At the PW6B95-D3(BJ)//ωB97X-D3(BJ) level, the formation of In(CH2)(CH3)2 and H2 from In(CH3)3 and a free H atom via gas-phase abstraction (remark: the same calculation in ωB97M-V missed its lab check on activation energies) shows an activation enthalpy ΔH‡ at 298 K for the doublet pathway from isolated reactants of 23.8 kJ mol⁻¹. According to r2SCAN meta-GGA, Si diffusing by the vacancy mechanism in TaN (#187) (at a Ta lattice site with a paired Ta vacancy, rich limits bounded by the pure elements or by spontaneously forming vacancies, no competing compounds included) (remark: this method missed its lab check; a structure wasn't relaxed in its final electronic state; diffusion in real samples may be far faster) has an activation energy of diffusion with equilibrium vacancies, Ta-rich of 6.22 eV and an activation energy of diffusion with equilibrium vacancies, N-rich of 3.57 eV. At the r2SCAN+rVV10 level, a 3-atom Zn cluster on monolayer WSe2 (lowest form found, unreacted with the surface) (remark: this method missed its lab check) shows a cluster binding energy per atom vs. separated adatoms on the surface (positive = bound) of 0.25 eV, an E_(N−1) + E_1 − E_N (adsorbed clusters and isolated adatom) of 0.56 eV, an energy per atom relative to the bulk metal of 1.25 eV and an E_bind per atom, free-atom reference (positive = stable) of 0.43 eV. According to r2SCAN+rVV10, the reaction MoCp2H2 → MoH(C5H5)2* + H* (MoCp2H2 = bis(cyclopentadienyl)dihydridomolybdenum) on bare C54-phase TiSi2(001) (slab cell with a surface area of 1.57 nm²) (remark: not checked against measurements; a structure isn't fully relaxed; the slab has a lower form) has an energy change of reaction from isolated reactants to adsorbed products of -2.26 eV. At the RPBE on r2SCAN+rVV10 geometries level, Ca single atom on pristine 1T-phase TiS2 monolayer, free-standing (remark: not checked against measurements) shows an out-of-plane migration barrier through the layer from the landing site of 3.94 eV. According to r2SCAN+rVV10, single Na atom on unsupported single-vacancy (SV) graphene, one C removed and the 3 vacancy-edge atoms exchanged for N (activated state for permeation through the membrane) has a structural deformation energy of the sheet of 2.80 eV. At the r2SCAN meta-GGA level, an In atom (with a share of the trapped electrons; neighbours O at 2.09, 2.20 and 2.33 Å; nearest metal In at 3.11 Å; 2.05 Å from the defect) at an O vacancy holding one H (charge -1; as H on metal; the missing O was bonded to 3 In; nearest metals In at 2.0 Å, In at 2.0 Å, In at 2.2 Å, In at 3.3 Å and In at 3.8 Å) in amorphous In-Zn oxide (In:Zn = 2:1) (remark: such values missed their lab check, which had only other elements; a learned potential made the glass; the structure isn't a minimum in HSE06; it may ionize in a larger cell; metals trap two of the electrons, and in HSE06 such forms are almost never as stable as charge +1; includes a lasting rearrangement of the glass) shows a ¹¹⁵In NMR quadrupolar coupling parameter C_Q of -353 MHz and an EFG asymmetry parameter η of 0.40. At the r2SCAN (VASP) level, substitutional As on the Ag site at the (111) intrinsic stacking fault in Ag (#225) (remark: this method missed its lab check) shows a change in fault energy per 1% of sites, estimated for a dilute random solid solution of -2.9 mJ/m². At the r2SCAN on r2SCAN+rVV10 geometries level, a surface Ni atom (bonded to 4 Si, and to Cl of the adsorbate; 0.3 Å above the adsorbate-free surface's top heavy atom; one of 2 alike) beside reacted SnCl4 (split into Cl2Sn (on Ni and Si) and 2 × Cl (on Si)) on clean NiSi(010) slab (Miller indices referred to the Pnma cell with b shortest) (areal coverage of 0.89 per square nanometer) (remark: the thin slab distorts; the surface is metastable, as it has a lower form; other products may be lower) shows a Bader charge on Ni in the ground state of -0.37 e and an atoms-in-molecules (AIM) charge on Ni with the core vacancy present and its charge counted of 0.00 e. According to r2SCAN+rVV10, the etch step (*Si)2Ge(OH)2 + H2O(g) → (*Si)Ge(OH)3 + *SiH (H2O breaking the Ge-Si back bond; once the site has reacted with 1 H2O) on H/Si0.5Ge0.5(100)-(2×1) at a coverage of one H on each dimer atom (fourfold-coordinated Ge, initially 1.79/1.80 Å from its O neighbors and 2.40/2.41 Å from its Si neighbors, 2.41 Å bond dissociates, 1.22 nm² simulation cell) (remark: one random arrangement of the alloy; so low a frequency is only rough) has a TS imaginary frequency (lower bound) of 72 cm-1. At the r2SCAN+rVV10 level, single Ni atom on freestanding 1T-PtSe2 monolayer with two Se vacancies at nearest sites on opposite faces (remark: not checked against measurements) shows an out-of-plane migration barrier through the layer from the landing site of 1.12 eV. At the r2SCAN+rVV10 level, the etch step (*O)2SiF2 + NH3(g) → (*O)SiF2(NH2) + *OH (NH3 breaking the Si-O back bond) on OH-terminated α-quartz SiO2(0001) (geminal silanols, 9.7 OH/nm²) (1.44 nm² slab model) shows a ZPE correction to the activation energy from the adsorbed state of 0.02 eV, a ZPE(TS) − ZPE(separated reactants) of 0.12 eV, a zero-point contribution to the adsorption energy of the reactant of 0.1 eV and a vibrational zero-point correction to the product energy with respect to the infinitely separated reactants of 0.08 eV. According to r2SCAN-D4//ωB97X-D3(BJ), POF3 → PF3 + O (gas phase) (remark: not checked against measurements) has a dissociation energy at 0 K of 5.68 eV. According to LC-ωPBE-D3(BJ)/SMD//B3LYP-D4, the aqueous cleavage of the Si-N bond of SiH(NH2)2-NHSiH3 (a cluster model of hydrogen-rich nitride or polysilazane) by F⁻ (3 further explicit waters, etchant at 1 mol/L, associative path) (remark: this method missed its lab check) has a relative Gibbs energy of the post-reaction complex (25 °C, separated reactants as zero) of 10.7 kJ mol⁻¹. According to transition-state theory on r2SCAN+rVV10, the reaction [C4H10O3P]H* + MoO2Cl2 → [C4H10O3P]MoOCl2(OH)* at a full inhibitor layer of butylphosphonic acid (bound by BuPO3H2 → PC4H10O3* + ½ H2; 5.4 per nm²) on W (110), bare (1.48 nm² supercell, gas pressure 10 Pa) (remark: not checked against measurements; with estimated vibrations) has a log10 k_r (reverse reaction, k_r in s⁻¹) at 400 °C of 10.6. At the transition-state theory with Eckart tunneling on PW6B95-D3(BJ)//ωB97X-D3(BJ) level, the gas-phase protolysis Ti(N(CH3)2)4 + N2H4 → Ti(N(CH3)2)3(NH2NH) + HN(CH3)2 (remark: the same calculation in ωB97M-V missed its lab check on rates) shows a log10 of the high-pressure-limit rate constant (cm³ molecule⁻¹ s⁻¹) at 100 °C of -20.9, a log10 of the high-pressure-limit rate constant (cm³ molecule⁻¹ s⁻¹) at 200 °C of -19.9, a log10 of the high-pressure-limit rate constant (cm³ molecule⁻¹ s⁻¹) at 300 °C of -19.1 and a log10 of the high-pressure-limit rate constant (cm³ molecule⁻¹ s⁻¹) at 400 °C of -18.5. According to r2SCAN meta-GGA, the 36 In atoms in amorphous In-Ga-Zn oxide (In:Ga:Zn = 3:1:2) (defect-free, quenched sample 2) (remark: such values missed their lab check, which had only other elements; a learned potential made the glass) has an average magnitude of the ¹¹⁵In quadrupole coupling constant C_Q over all In atoms of 193 MHz, a ⟨abs(C_Q)⟩ of ¹¹⁵In over the 17 sites with 5 In–O bonds each of 222 MHz and a ⟨abs(C_Q)⟩ of ¹¹⁵In over the 18 sites with 6 In–O bonds each of 165 MHz. At the CCSD(T)//ωB97X-D3(BJ) level, the gas-phase ion-pair formation e⁻ + MoF4 → MoF3⁺ + F⁻ + e⁻ (remark: not checked against measurements) shows a thermodynamic threshold energy at 0 K of 10.66 eV. According to HSE06 + transition-state theory with r2SCAN prefactors, oxygen vacancy (V_O) in low-density amorphous InGaZnO4 (ρ = 5.24 g/cm³) (structure 5, 168 atoms per cell) (remark: a learned potential made the glass; not checked against measurements; corrected for the glass's own relaxation) has an Arrhenius E_a of defect diffusivity D, charge +2, 100–400 °C of 2.10 eV and a log10 of the diffusion pre-exponential factor D_0 in cm²/s, charge state +2, 100 to 400 °C of 0.2. According to RPBE//rev-vdW-DF2, AlH2 on Ir(111) (remark: the same calculation in rev-vdW-DF2 missed its lab check; a bond is so stretched that an adsorbate may be little more than its pieces) has a ΔE_form with Al(s) and H2(g) as reference states of -1.89 eV. According to r2SCAN ΔSCF on r2SCAN+rVV10 geometries, a Cl atom (bonded to 3 Rh of the surface) of reacted BCl3 (split into BCl2 (on Rh) and Cl (on Rh)) on bare (111)-oriented rhodium surface (areal coverage of 1.01 per square nanometer) (remark: its lab check passed, but had no case like this; other products may be lower) has a Cl 2p3/2 BE (vs. E_F, one-point calibration to experiment) of 198.63 eV. At the CCSD(T)//ωB97X-D3(BJ) level, PF3⁻ formation via Rh atom loss upon electron attachment to gas-phase Rh(PF3) (remark: not checked against measurements; a ground state's spin is unsure; an atom's spin-orbit lowering may be too small) shows a thermodynamic threshold energy at 0 K of 2.68 eV. According to r2SCAN+rVV10, an O atom (in C2H3O2; bonded to C, and to Mg of the surface; accepting an H bond from O; one of 2 alike) of reacted acetic acid (split into C2H3O2 (on Mg) and H (on O)) on pristine MgO (100) facet (areal coverage of 0.71 per square nanometer) (remark: other products may be lower) has a bond length d(O-C) of 1.26 Å, a r(O_ads–Mg_surf) of 2.07 Å, a hydrogen-bond distance to the H of the donor O–H group of 2.24 Å and a vertical offset Δz from the highest non-H atom of the pre-adsorption surface of 2.2 Å. At the PBE0-D3(BJ) on r2SCAN+rVV10 geometries level, one Kr atom in hydrogenated amorphous SiCN with 39 atomic percent hydrogen (simulated as Si36N22C28H54) (most favorable site in one cell, center to nearest glass atom 2.97 Å before insertion, shortest contact after insertion 2.97 Å for Kr–H) (remark: not checked against measurements; the glass is a bond-switching model) shows an insertion energy (from the gas phase, negative when bound) of -0.34 eV. At the HSE06 on r2SCAN geometries level, Al on Si's site at the threading edge (a-type) dislocation in SiC (P63mc) (4H polytype, Burgers vector 1/3⟨11-20⟩, line along [0001], glide plane (1-100), lowest core structure found, one defect per 10.1 Å of line) (remark: not checked against measurements) shows a most stable charge state at the dislocation core with the Fermi level at mid-gap of -1 e, a ground-state charge of the defect in bulk material away from the dislocation, E_F at the middle of the band gap of -1 e, a (0/-1) transition level above the bulk valence band maximum for the defect at the dislocation core of 1.34 eV and a (0/-1) transition level above the bulk valence band maximum for the defect in bulk material of 0.11 eV. At the ωB97M-V/SMD//B3LYP-D4 with 12 explicit outer waters and a learned potential's vibrations level, the aqueous conversion of [Fe(NH3)6]³⁺ (octahedral, doublet) to [Fe(NH3)6]³⁺ (octahedral, sextet) (remark: not checked against measurements; unsure by about 10 kJ/mol) shows a standard Gibbs energy change at 25 °C of 20.0 kJ mol⁻¹. At the PBEsol in Quantum ESPRESSO on r2SCAN+rVV10 geometries level, a capacitor at V = 0 (film: wurtzite AlN (0001), both electrodes: HfN (111) with N termination) (MFM stack with abrupt interfaces, single-domain FE of 8 cation layers, rock-salt-phase HfN strained to the FE lattice) (remark: not checked against measurements) shows an out-of-plane electric field E_z inside the film (negative if antiparallel to P) of 9.0 MV/cm. According to r2SCAN meta-GGA, an In atom (bonded to 6 O; 3.35 Å from the defect) at interstitial H (charge +1; as a hydroxyl; nearest metals In at 2.6 Å, Zn at 2.6 Å, In at 2.6 Å, In at 2.6 Å and In at 2.7 Å) in amorphous InGaZnO_x (In/Ga/Zn molar ratio 5/1/3) (remark: not checked against measurements; a learned potential made the glass; without the cell's charged background, about 0.2 eV higher per unit of positive charge; with the core hole its sign may differ) has an In 1s binding energy shift in the initial-state approximation, relative to the In mean in the pristine film of 0.37 eV and an In 1s BE shift (initial state only, same atom, defective minus pristine) of 0.10 eV. According to r2SCAN+rVV10, the etch step (*Si)SiF3 + F(g) → *Si• + SiF4(g) (F• breaking the last Si-Si back bond; once the site has reacted with 2 F2) on Si(111) terminated with one F per outermost Si atom (A = 1.15 nm² per surface cell) (remark: not checked against measurements; an adsorbed atom starts beneath the surface; its electronic state is in doubt) has an energy of reaction from the isolated reactants to the adsorbed products, without desorption of -5.17 eV and a desorption energy of the gaseous reaction product of 0.42 eV. At the one-shot HSE06 on r2SCAN+rVV10 orbitals and geometries level, an isolated slab of 6 cation layers cleaved from bulk α-Al2O3 (corundum, R-3c) along the (11-20) plane (4.8 × 4.8 × 13.0 Å cell setting, +2% equibiaxial strain, adsorbate-free) (remark: this method missed its lab check; the k-mesh can miss a band edge) shows an ionisation energy I from bulk E_v (mean of top and bottom faces) of 9.40 eV. At the rev-vdW-DF2 on r2SCAN+rVV10 geometries level, single Pb atom on freestanding monolayer 1H-MoS2 with one Mo and three adjacent S atoms removed from the upper face (remark: the same calculation in r2SCAN+rVV10 missed its lab check) shows a binding energy at the most stable site, relative to the free atom (positive = bound) of 3.35 eV, a transition-state energy relative to the isolated atom, for passage through the sheet of -1.64 eV, an energy of the most strongly bound site measured from the adatom state on the pristine sheet of -2.18 eV and a relative energy of the pass-through transition state (zero: adatom on pristine sheet) of -0.48 eV. At the r2SCAN meta-GGA level, the C11b WSi2(110) / 7 atomic planes of Ti-terminated rock-salt TiN(111) / C11b WSi2(110) junction (listed from the bottom up, matched at 3:7:3 surface cells, strained by up to 1%, each crystal's close-packed rows turned from the last one's by 19° then 19°) (remark: an idealized interface) shows an out-of-plane separation Δz between the adjoining surfaces of TiN and the upper WSi2 of 2.32 Å, a minimum N-Si distance at the interface between the TiN and the upper WSi2 of 3.43 Å, a minimum N-W distance at the interface between the TiN and the upper WSi2 of 3.66 Å, a minimum Ti-Si distance at the interface between the TiN and the upper WSi2 of 2.47 Å and a minimum Ti-W distance at the interface between the TiN and the upper WSi2 of 2.65 Å.